Simulation summary

1. Si(001)-(2×1) surface covered with adsorbed hydrogen, band of the rock of SiH2 bonded to two Si (one mode per cell) at the reacting site before the step H* + H* → H2(g) (with both atoms from the first of two neighbouring top atoms that aren't dimerised (SiH-H and SiH-H); each site atom also has an outer H), cell covering 2.4 square nanometres: DFT (PBEsol) (remark: not checked against measurements; less sure, as it couples to atoms that were held; rough, from few k-points) IR band intensity per simulation cell (sum over both field directions parallel to the surface) 18 km/mol
2. Q³ α-cristobalite SiO2(101) surface (4.9 SiOH nm⁻²), band of the scissor of CH2 bonded to C and N (mixed with the antisymmetric deformation of CH3 bonded to C; 2 modes per cell) at the reacting site after the step O-H* + SiMe3(NEt2) → O-SiMe2(NEt2)* + CH4, cell covering 1.6 square nanometres: DFT (PBEsol) (remark: not checked against measurements; the product may have lower forms; rough, from few k-points) IR band intensity per simulation cell (sum over both field directions parallel to the surface) 20 km/mol
3. amorphous InGaZnO4 with a surface OH density of 6.9 nm⁻², band of the antisymmetric deformation of CH3 bonded to Ga (2 modes per cell) at the reacting site after the step O-GaMe2* + H2O → O-GaMe(OH)* + CH4 (earlier: GaMe3 binds at O-H and loses Me as CH4), cell covering 1.2 square nanometres: r²SCAN+rVV10 (remark: not checked against measurements; one small patch, and a learned potential made the glass; the product may have lower forms) IIR per cell (E ⊥ surface) 0.2 km/mol
4. hydroxylated α-Al2O3(0001), with 15.3 bridging OH per nm², band of the antisymmetric Ru-C stretch of CH bonded to two C and Ru (2 modes per cell) at the reacting site after the step O-H* + RuCp2 → O-Ru(C5H5)* + CpH, 1.4 nm² cell: rev-vdW-DF2 (remark: not checked against measurements; the product may have lower forms; less sure, as it couples to atoms that were held) IIR per cell (E ⊥ surface) 0.0 km/mol
5. clean p(2×2)-reconstructed Ge(100) surface with asymmetric dimers, band of the skeletal bend at N bonded to two C and Ge (mixed with the Ge-N stretch of N bonded to two C and Ge; skeletal bend at Ge bonded to three Ge and N; one mode per cell) at the reacting site after the step Hf(NMe2)4 → Hf(NMe2)3* + NMe2*, cell covering 1.3 square nanometres: DFT (PBEsol) (remark: not checked against measurements; another conformer than in r2SCAN+rVV10; the product may have lower forms) IIR per cell (E ⊥ surface) 1.1 km/mol
6. β-Si3N4(0001) with 6.0 OH/nm² and 6.0 NH/nm², band of the rock of CH3 bonded to Si (mixed with the torsion of OH bonded to Si; the 3rd highest in wavenumber of 3 such; 3 modes per cell) at the reacting site after the step O-H* + SiMe3(NMe2) → O-SiMe3* + HNMe2, cell covering 1.5 square nanometres: rev-vdW-DF2 (remark: not checked against measurements; the product may have lower forms; less sure, as it couples to atoms that were held) IIR per cell (E ⊥ surface) 6.4 km/mol
7. hydroxylated monoclinic HfO2(001), with 7.6 bridging OH per nm², band of the O-H stretch of OH bonded to two Hf (3 modes per cell) at the reacting site before the step O-H* + MoO2Cl2 → O-MoO2Cl* + HCl, 1.1 nm² cell: rev-vdW-DF2 (remark: not checked against measurements) IIR per cell (E ⊥ surface) 32 km/mol
8. clean Mo(110), band of the rock of CH3 bonded to Mo and Si (the 3rd highest in wavenumber of 3 such; one mode per cell) at the reacting site before the step Cl* + SiMe3* → SiMe3Cl (earlier: SiMe3Cl dissociates at its bond to Cl), cell covering 1.1 square nanometres: DFT (PBEsol) (remark: not checked against measurements) IIR per cell (E ⊥ surface) 0.0 km/mol